r2SCAN+rVV10 run on freestanding (100)-oriented rutile TiO2 (P42/mnm) film 6 cation layers thick, 2×2 supercell, 1 H2O adsorbed on each surface per 54 Å² cell (remark: not checked against measurements) finished: modulus of the in-plane polar displacement uIP (cations relative to anions, slab centre) = 0.083 Å, unsigned cation–anion polar displacement along the film normal at mid-thickness = 0.000 Å
r2SCAN+rVV10 run on m-ZrO2 (-101) slab in vacuum (P21/c, 8 cation layers), NH substituted for O on both faces, 3 per face per 35 Å² cell (remark: not checked against measurements) finished: modulus of the in-plane polar displacement uIP (cations relative to anions, slab centre) = 0.054 Å, unsigned cation–anion polar displacement along the film normal at mid-thickness = 0.000 Å
r2SCAN+rVV10 run on m-HfO2 (010) slab in vacuum (P21/c, 6 cation layers), pristine surface (remark: not checked against measurements) finished: modulus of the in-plane polar displacement uIP (cations relative to anions, slab centre) = 0.056 Å, unsigned cation–anion polar displacement along the film normal at mid-thickness = 0.000 Å
r2SCAN+rVV10 run on m-Hf0.5Zr0.5O2 (010) slab in vacuum (P21/c, 3 cation layers), layered order with Hf and Zr each on every other plane, no surface passivation (remark: not checked against measurements; it may have no barrier to the lower form; only metastable) finished: modulus of the in-plane polar displacement uIP (cations relative to anions, slab centre) = 0.084 Å, unsigned cation–anion polar displacement along the film normal at mid-thickness = 0.006 Å